Computed values

1. Sc substituting for Al at the metastable form of the coincidence interface of Al3Sc(111) with N-terminated wurtzite AlN(000-1), one antisite atom per 1.16 nm², matched at 4:13 surface cells, rotated by 13.9°, AlN strained by 3.2% and 3.2%: DFT (PBEsol) (remark: the same calculation in r2SCAN missed its lab check; an idealized interface, with no sites tried inside the AlN; the clean interface may be only metastable; the fracture surfaces are metastable; the conductor would break within itself first; includes a transfer of charge that parted faces wouldn't have) Rice–Wang strengthening energy per antisite atom on the AlN fracture surface (positive if strengthening, negative if embrittling) -4.82 eV